According to GGA-PBEsol, PtNi5TaTi in Pmm2, orthorhombic has a B0 of 235 GPa.